Computed values

S substituting for Se (site 1 of 4) in Zn3In2Se6 in R3 (1 in 18) was studied in r2SCAN, where its theoretical largest energy gap near the Fermi level equals 1.393 eV and its theoretical occupied-unoccupied gap equals 1.393 eV.

Within HSE06, I substituting for Cl in KAgOsCl6 in P312 (1 in 18) (remark: doubtful) is found to have a theoretical largest energy gap near the Fermi level of 1.393 eV.